Calculations on Zn2AuMg4Ba in #166 with DFT (r2SCAN) yield an Im ε_inter at ħω = 0.5 eV of 67, an Im ε_inter at ħω = 0.75 eV of 58, an Im ε_inter at ħω = 1 eV of 45, an Im ε_inter at ħω = 1.25 eV of 36, an Im ε_inter at ħω = 1.5 eV of 24 and an Im ε_inter at ħω = 2 eV of 24.
With DFT (r2SCAN), we obtain for W5VTa2 in #139 an Im ε_inter at ħω = 3 eV of 18 and an Im ε_inter at ħω = 5 eV of 22.
Calculations on V2Rh3 in Immm with DFT (r2SCAN) yield an Im ε_inter at ħω = 3 eV of 28 and an Im ε_inter at ħω = 5 eV of 8.1.
With DFT (r2SCAN), we obtain for SnIn2Rh2NiLa3 in #38 an Im ε_inter at ħω = 3 eV of 13 and an Im ε_inter at ħω = 5 eV of 7.9.
With DFT (r2SCAN), we obtain for Al8Ir2Ti in #71 an Im ε_inter at ħω = 0.5 eV of 33, an Im ε_inter at ħω = 0.75 eV of 26, an Im ε_inter at ħω = 1 eV of 18, an Im ε_inter at ħω = 1.25 eV of 15, an Im ε_inter at ħω = 1.5 eV of 22 and an Im ε_inter at ħω = 2 eV of 20.
With DFT (r2SCAN), we obtain for Co3TaB2 in #191 an Im ε_inter at ħω = 3 eV of 15 and an Im ε_inter at ħω = 5 eV of 7.2.
With DFT (r2SCAN), we obtain for Sr3Pd2Au2Ge4 in Immm an Im ε_inter at ħω = 0.5 eV of 59, an Im ε_inter at ħω = 0.75 eV of 38, an Im ε_inter at ħω = 1 eV of 25, an Im ε_inter at ħω = 1.25 eV of 20, an Im ε_inter at ħω = 1.5 eV of 13 and an Im ε_inter at ħω = 2 eV of 9.2.
With DFT (r2SCAN), we obtain for Al7Au2Ba3 in #166 an Im ε_inter at ħω = 3 eV of 13 and an Im ε_inter at ħω = 5 eV of 4.7.
Calculations on Hf5ZrN5 in C2/m with DFT (r2SCAN) yield an Im ε_inter at ħω = 3 eV of 8.1 and an Im ε_inter at ħω = 5 eV of 4.5.
Calculations on Co2TbB2 in #139 with DFT (r2SCAN) yield an Im ε_inter at ħω = 3 eV of 8.8 and an Im ε_inter at ħω = 5 eV of 8.1.
With DFT (r2SCAN), we obtain for Cu2Zr2Sc in #127 an Im ε_inter at ħω = 3 eV of 9.0 and an Im ε_inter at ħω = 5 eV of 6.1.
With DFT (r2SCAN), we obtain for RuZrSi in #62 an Im ε_inter at ħω = 0.5 eV of 37, an Im ε_inter at ħω = 0.75 eV of 37, an Im ε_inter at ħω = 1 eV of 28, an Im ε_inter at ħω = 1.25 eV of 25, an Im ε_inter at ħω = 1.5 eV of 23 and an Im ε_inter at ħω = 2 eV of 22.
With r2SCAN+rVV10, we obtain for Sn6PTe3S2 in C2/m an Im ε_inter at ħω = 0.5 eV of 17, an Im ε_inter at ħω = 0.75 eV of 6.7, an Im ε_inter at ħω = 1 eV of 8.5, an Im ε_inter at ħω = 1.25 eV of 23, an Im ε_inter at ħω = 1.5 eV of 42 and an Im ε_inter at ħω = 2 eV of 50.
Calculations on CaPd4 in I4/m with DFT (r2SCAN) yield an Im ε_inter at ħω = 3 eV of 12 and an Im ε_inter at ħω = 5 eV of 5.0.
Calculations on RuHoGe in #62 with DFT (r2SCAN) yield an Im ε_inter at ħω = 0.5 eV of 44, an Im ε_inter at ħω = 0.75 eV of 28, an Im ε_inter at ħω = 1 eV of 23, an Im ε_inter at ħω = 1.25 eV of 26, an Im ε_inter at ħω = 1.5 eV of 22 and an Im ε_inter at ħω = 2 eV of 16.
With DFT (r2SCAN), we obtain for Nb2HfSi2 in #127 an Im ε_inter at ħω = 3 eV of 18 and an Im ε_inter at ħω = 5 eV of 13.
With DFT (r2SCAN), we obtain for HfLaAs2 in #166 an Im ε_inter at ħω = 0.5 eV of 14, an Im ε_inter at ħω = 0.75 eV of 10, an Im ε_inter at ħω = 1 eV of 6.2, an Im ε_inter at ħω = 1.25 eV of 5.8, an Im ε_inter at ħω = 1.5 eV of 5.3 and an Im ε_inter at ħω = 2 eV of 7.9.
Calculations on Ir3Ti2Hf in #123 with DFT (r2SCAN) yield an Im ε_inter at ħω = 3 eV of 22 and an Im ε_inter at ħω = 5 eV of 15.
Calculations on Sn3La8Te4S in #166 with r2SCAN+rVV10 yield an Im ε_inter at ħω = 0.5 eV of 3.5, an Im ε_inter at ħω = 0.75 eV of 4.4, an Im ε_inter at ħω = 1 eV of 8.5, an Im ε_inter at ħω = 1.25 eV of 9.6, an Im ε_inter at ħω = 1.5 eV of 9.6 and an Im ε_inter at ħω = 2 eV of 9.0.
With DFT (r2SCAN), we obtain for La2IrCu3Sn4 in P-4m2 an Im ε_inter at ħω = 3 eV of 11 and an Im ε_inter at ħω = 5 eV of 8.6.
With DFT (r2SCAN), we obtain for Mg12Ga6Sn in R-3 an Im ε_inter at ħω = 0.5 eV of 193, an Im ε_inter at ħω = 0.75 eV of 115, an Im ε_inter at ħω = 1 eV of 79, an Im ε_inter at ħω = 1.25 eV of 60, an Im ε_inter at ħω = 1.5 eV of 50 and an Im ε_inter at ħω = 2 eV of 24.
Calculations on Pt3Sc4Ge in #166 with DFT (r2SCAN) yield an Im ε_inter at ħω = 3 eV of 9.1 and an Im ε_inter at ħω = 5 eV of 15.
Calculations on In2Pt8Sb in #123 with DFT (r2SCAN) yield an Im ε_inter at ħω = 0.5 eV of 30, an Im ε_inter at ħω = 0.75 eV of 20, an Im ε_inter at ħω = 1 eV of 37, an Im ε_inter at ħω = 1.25 eV of 59, an Im ε_inter at ħω = 1.5 eV of 62 and an Im ε_inter at ħω = 2 eV of 34.
Calculations on Zn2Y3 in #127 with DFT (r2SCAN) yield an Im ε_inter at ħω = 3 eV of 5.8 and an Im ε_inter at ħω = 5 eV of 7.2.